Calculated properties

* the reaction CH2C(O)O* → CH2* + CO2* on Mo(111): RPBE//rev-vdW-DF2 (remark: not checked against measurements) reaction energy at infinite separation of the adsorbed species 0.20 eV
* α-cristobalite SiO2(101) with 4.9 single silanols per nm², reaction O-H* + Ru(EtCp)2 → O-Ru(EtCp)* + EtCpH (Ru(EtCp)2 = bis(ethylcyclopentadienyl)ruthenium) at a full inhibitor layer of (dimethylamino)trimethylsilane (bound by SiMe3(NMe2) + H* → SiC3H9* + C2H7N; 2.5 per nm²), 1.63 nm² cell: optB88-vdW//r2SCAN+rVV10 (remark: not checked against measurements) reaction energy with the products still adsorbed, referenced to the separated reactants 2.17 eV, overall energy change of reaction from isolated reactants to isolated products 2.18 eV
* reaction Ru(cyclo[CCHCHCHCH])(Cp)* → Ru(Cp)* + cyclo[CCHCHCHCH]* on Ru(10-11): optB88-vdW//rev-vdW-DF2 (remark: this method puts whole depositions too far uphill) reaction energy at infinite separation of the adsorbed species -0.01 eV
* amorphous Si3N4 with surface densities of 4.3 NH2 and 4.3 NH per nm², reaction Ru(tmm)(CO)3 → Ru(tmm)(CO)2* + CO (Ru(tmm)(CO)3 = tricarbonyl(trimethylenemethane)ruthenium) at a full inhibitor layer of hexafluoroacetylacetone (enol) (bound by Hhfac + NH2* → C5HO2F6* + NH3; 1.7 per nm²), less one molecule per cell,, 1.16 nm² cell: optB88-vdW//r2SCAN+rVV10 (remark: not checked against measurements; its edge-sharing tetrahedra may be unusually reactive; one patch of a glass that a learned potential made; the slab has a lower form) reaction energy with the products still adsorbed, referenced to the separated reactants 0.30 eV, overall energy change of reaction from isolated reactants to isolated products 0.60 eV
* dissociation of adsorbed SiCl2F2 into SiCl2F* and F* on Si-terminated Mo3Si(110): rev-vdW-DF2 (remark: not checked against measurements) reaction energy at infinite separation of the adsorbed species -0.82 eV
* the reaction Mo((CH3)3CN)2(N(CH3)2)(NH)* → Mo((CH3)3CN)2(N(CH3)2)N* + H* on Mo/N-terminated β-Mo2N(001): RPBE//rev-vdW-DF2 (remark: this method puts whole depositions too far uphill; the program warned about an electronic state) reaction energy at infinite separation of the adsorbed species 0.13 eV